DFT (LDA) run on ordered Cd0.25Hg0.75Se (space group P-43m), -1% (001) biaxial strain finished: cell volume per atom = 27.9 Å³ per atom
PBE+D3(BJ) run on LiBaBi (space group P-62m) finished: elastic stiffness constant C13 = 21.64 GPa, elastic stiffness constant C33 = 62.99 GPa, elastic stiffness constant C44 = 27.79 GPa